According to DFT (LDA), Sr<sub>Ba</sub> (4-fold site) in palmierite-type Ba<sub>3</sub>Nb<sub>2</sub>O<sub>8</sub> (1 in 6) (remark: doubtful: it includes the strain energy of another functional's geometry) has a substitutional energy of 0.1 eV.